First-principles data

[ωB97M-V//r2SCAN+rVV10] non-crystalline HfO2 with 6.7 F atoms per square nanometre, ligand transfer F* + Hacac → acac* + HF, which hands acac to a top Hf atom (originally bonded to 5 F and 1 O), 1.19 nm^2 surface supercell (remark: not checked against measurements; one patch of a glass that a learned potential made; the surface is metastable, as it has a lower form): ΔE_ads before reaction (negative if bound) = -1.63 eV, reaction energy to the adsorbed products, referenced to the separated reactants, excluding desorption = -0.68 eV, ΔE_rxn (separated reactants → separated products, lowest-energy surface configuration found) = -0.57 eV
[harmonic transition-state theory on rev-vdW-DF2] the reaction SiCl2CH2CHCH2* → CH2CHCH2* + SiCl2* on Si-terminated CoSi2(111) (remark: this method missed its lab check on barriers): 200 °C forward rate constant, log10(k/s⁻¹) = 7.2, 300 °C forward rate constant, log10(k/s⁻¹) = 8.4, 400 °C forward rate constant, log10(k/s⁻¹) = 9.3, log10(k_rev/s⁻¹) at 300 °C, per site at unit coverages = 9.7
[DFT-r2SCAN] IGZO (P2/m), V(Ga)–V(O) center, Ga and Zn ordered in rows, charge -1, on the O site with 2 Ga at 1.88 to 2.15 Å and 2 Zn at 1.97 Å, atom: Zn with 4 O at 1.92 to 2.12 Å, 2.2 Å from the defect: ground-state Bader charge of Zn = 1.29 e, shift in the QTAIM atomic charge of Zn from its value in the defect-free crystal = -0.04 e
[transition-state theory on HSE06-D3(BJ)//r2SCAN+rVV10] a-Ta2O5 (4.7 OH/nm²), reaction BuPO3H2 → PC4H10O3* + H* (BuPO3H2 = butylphosphonic acid), lateral cell area 1.27 nm², under 10 Pa of gas (remark: r2SCAN+rVV10 missed its lab check on sticking probabilities; a higher saddle may lie on the way; no saddle was found; one patch of a glass that a learned potential made; the product can fall back, so it assumes a further step that takes 1 s; the slab has a lower form): log10 of the site-normalized net reaction rate in s⁻¹ at 150 °C, with competing channels neglected = 4.3, log10 of the site-normalized net reaction rate in s⁻¹ at 250 °C, with competing channels neglected = 4.3, log10 of the site-normalized net reaction rate in s⁻¹ at 350 °C, with competing channels neglected = 4.1, log10 of the site-normalized net reaction rate in s⁻¹ at 450 °C, with competing channels neglected = 1.8
[rev-vdW-DF2//r2SCAN+rVV10] clean Mo(110), reaction Mo(PhEt)2 → C16H19Mo* + H* (by C-H scission; Mo(PhEt)2 = bis(ethylbenzene)molybdenum) at a full inhibitor layer of aniline (bound by aniline → C6H6N* + ½ H2; 2.6 per nm²), simulation cell cross-section 1.54 nm² (remark: not checked against measurements; a spectator ligand has slipped on or left its metal; an unconfirmed saddle; the inhibitors move aside, over an unknown barrier): activation barrier from the adsorbed state = 2.81 eV
[DFT-HSE06] alpha-quartz silicon dioxide, H(i)–H(i) center, charge -1, spin 1/2, about C2 symmetry, nucleus: O with 2 Si at 1.60 to 1.63 Å, 2.78 Å from the atom with the most spin, mean of 2 alike (remark: this charge is never the stable one): smallest-magnitude principal value of the ¹⁷O hyperfine tensor = -0.72 MHz, ¹⁷O A-tensor eigenvalue of intermediate magnitude = -0.82 MHz, ¹⁷O HFC principal value A_ii (greatest in magnitude) = -4.53 MHz, core correction A_1c to the ¹⁷O Fermi-contact hyperfine coupling = 0.82 MHz
[r2SCAN+rVV10] one Nb atom on free-standing graphene with a Stone-Wales defect, where it lands, in a periodic sheet of 72 atoms: work function on the side with the atom = 4.15 eV
[r2SCAN+rVV10] hydroxylated monoclinic ZrO2(-111) surface (4.5 bridging OH/nm²), Cl atom (in Cl3Hf; bonded to Hf) of the adsorbed product of the step O-H* + HfCl4 → O-HfCl3* + HCl, θ = 0.75 nm⁻² (remark: the product may have lower forms): chlorine–hafnium bond length = 2.38 Å, height relative to the topmost heavy atom of the surface before adsorption = 2.7 Å
[rev-vdW-DF2] stepped Ir(211) with one Ir atom at a depth of 4.6 Å replaced by O, structural relaxation displaces oxygen from the site: height h of O above the top atoms of the bare surface = -3.62 Å, distance of O from the ideal lattice position = 1.02 Å, shortest d(O–Ir) = 2.02 Å, Bader charge on O = -0.75 e, Δr_max (host atoms) = 0.09 Å
[DFT-HSE06] c-silicon, Tc(i), M_tot = 1 μ_B at q = 0, M_tot = 2 μ_B at q = -1: acceptor ionization energy (0/-1) = 0.97 eV, (0/-1) charge transition level below the CBM = 0.17 eV
[r2SCAN+rVV10 on rescaled rev-vdW-DF2 geometries] stepped Ru(10-15) with one Ru atom at a depth of 0.8 Å replaced by W (remark: the same calculation in rev-vdW-DF2 missed its lab check on pure metals): E_f(W_Ru) with respect to solid W and Ru = -0.26 eV, ΔE_seg (this site minus the equivalent site at 3.9 Å depth) = 0.05 eV
[HSE06 (partly with r2SCAN force constants) + T-matrix and Boltzmann transport] wurtzite GaN (P63mc), Mo on Ga's site, charge +3, no free-carrier scattering, 1e20 defects/cm³, averaged over directions (remark: the same calculation in r2SCAN missed its lab check on dopants that give free carriers; the defect's scattering is probably a little low; from a small supercell, whose images affect the defect strongly): lattice thermal conductivity κ_L at 200 K = 192 W/m·K, lattice thermal conductivity κ_L at 400 K = 93.1 W/m·K, lattice thermal conductivity κ_L at 600 K = 64.1 W/m·K
[HSE06-D3(BJ)//r2SCAN+rVV10] amorphous MoO3 with 4.1 OH per nm² (a model of molybdenum's native oxide), reaction aniline → C6H7N(H)* (in which the surface's O-H bond parts, with what it took from the surface in brackets), 1.46 nm² cell (remark: not checked against measurements; one patch of a glass that a learned potential made): energy of the adsorbed products relative to the separated reactants = -1.12 eV
[DFT-r2SCAN] germanium (Fd-3m), (110)[001] shear loading, all other σ_ij = 0: length of the most stretched Ge–Ge bond at 0% shear strain = 2.460 Å, length of the most stretched Ge–Ge bond at 1.4% shear strain = 2.468 Å, length of the most stretched Ge–Ge bond at 3.5% shear strain = 2.482 Å, length of the most stretched Ge–Ge bond at 7% shear strain = 2.507 Å, length of the most stretched Ge–Ge bond at 10.5% shear strain = 2.534 Å, length of the most stretched Ge–Ge bond at 14% shear strain = 2.563 Å
[ωB97M-V//ωB97X-D3(BJ)] gaseous SeMeCl, name: chloro(methyl)selenium: Se 4p contribution to the orbital occupied by the extra electron at the optimized anion geometry = 65 %, Cl 3p contribution to the orbital occupied by the extra electron at the optimized anion geometry = 30 %, RMS radius of the excess-electron orbital in the relaxed anion = 2.0 Å
[r2SCAN on r2SCAN+rVV10 geometries] amorphous silicon oxycarbide with 9% C and no H (modelled as Si42C10O64), one NO molecule, at one cell's bottleneck, in a ring of 10 Si, 1 C and 9 O atoms, centred 2.35 Å from the nearest atom of the undisturbed glass, closest contact N to O 2.46 Å (remark: not checked against measurements; the glass is a bond-switching model; the search can miss sites where the gas takes an electron or reacts): percolation barrier for permeation through the glass, measured from the free gas = 0.51 eV, activation energy for diffusion, from the most stable site to the top of the easiest path through the glass = 0.65 eV
[r2SCAN+rVV10 on rescaled PBEsol geometries] (221)-oriented nickel disilicide surface, CaF2 type, unreconstructed, vicinal of (111), intact Si-Ni-Si terrace layer, lowest-energy edge (PBEsol, midpoint μ), min. CN = 6 at Ni, stoichiometric (remark: not checked against measurements): surface energy = 1.4 J/m²
[DFT-r2SCAN] a-InGaZnO (In:Ga:Zn = 5:1:3), O atom (bonded to 3 In and 1 Zn; 2.96 Å from the defect) at interstitial H (charge -1; as H on metal; nearest metals Zn at 1.7 Å, In at 1.9 Å, In at 2.9 Å, Zn at 3.1 Å and In at 3.5 Å) (remark: not checked against measurements; a learned potential made the glass; usually not the lowest form at this charge; includes a lasting rearrangement of the glass; without the cell's charged background, about 0.2 eV higher per unit of positive charge; with the core hole its sign may differ): initial-state contribution to the O 1s binding energy shift from the average over O atoms in the defect-free film = -0.04 eV, O 1s BE shift (initial state only, same atom, defective minus pristine) = 0.09 eV